Computed values

[r2SCAN+rVV10] SiO₂(101) (α-cristobalite, 4.9 single silanols/nm²), band of the Si-O stretch of OH bonded to Si (2 modes per cell) at the reacting site after the step Ge-O-H* + Hf(NMe2)4 → Ge-O-Hf(NMe2)3* + HNMe2 (earlier: GeCl4 binds at O-H and loses Cl as HCl, then H2O replaces the grafted group's Cl with OH, releasing HCl (three times)), 1.6 nm² cell (remark: the product may have lower forms): mean length of the stretching bonds = 1.619 Å, Cartesian force constant between the bond's two atoms (along the bond) = 27.4 eV/Å², share of the named motion in the band = 69 %
[r2SCAN] amorphous HfO2 with 6.7 OH per nm², then modified (OH replaced by Br: 6.7 per nm²), recoil ejection of HfBr2 from the surface, kick along the outward normal to the group HfBr2 as a whole, which has 2 Hf-O and 1 Hf-Br bonds to the surface and whose Hf lies 2.07 Å below the highest atom, 1.19 nm² cell at 0 K (remark: a learned potential made the glass): mean Bader charge of the O bonded to it (before the kick) = -1.31 e
[PBEsol] monoclinic ZrO2 (P21/c), H on O's site, threefold O site, charge -1 (remark: rough, as an atom is too loosely held to be harmonic; sensitive to a small gap between the defect's levels): stretching force constant between H and Zr (the nearest Zr) = 2.1 eV/Å², stretching force constant between H and Zr (the 2nd nearest Zr) = 2.0 eV/Å², stretching force constant between H and Zr (the 3rd nearest Zr) = 1.0 eV/Å², stretching force constant between H and O (the nearest O) = 1.4 eV/Å², stretching force constant between H and O (the 2nd nearest O) = 0.8 eV/Å²